{"compound": "rutile SnO₂", "space_group": "P4₂/mnm", "system": "vacancy–Ga defect pair (V_{O}–Ga_{Sn}), charge +2, spin 1/2, about Cs symmetry, nucleus: Sn with 6 O at 2.05 to 2.11 Å, 4.7 Å from the atom with the most spin, mean of 2 alike", "method": "PBEsol on HSE06 geometries", "remark": "the isotropic part lacks core polarization", "a_iso(¹¹⁹Sn) [MHz]": 26.6, "axial component b of the tin-119 hyperfine tensor (A∥ = A_iso + 2b) [MHz]": -0.88}